We ran r2SCAN+rVV10 on InNbTe2 [P-6m2, hexagonal] and found that its imaginary part of the interband dielectric function at 3 eV is 10 and its imaginary part of the interband dielectric function at 5 eV is 11.
We ran r2SCAN+U on BaLa3Mn4O12 [Im-3m] and found that its occupation n_5p per Ba atom is 5.9, its centroid of the occupied Ba 5p PDOS (EF = 0) is -12.05 eV, its occupation n_5d per La atom is 1.1, its centroid of the occupied La 5d PDOS (EF = 0) is -4.28 eV, its occupation n_4f per La atom is 0.2 and its centroid of the occupied La 4f PDOS (EF = 0) is -3.31 eV.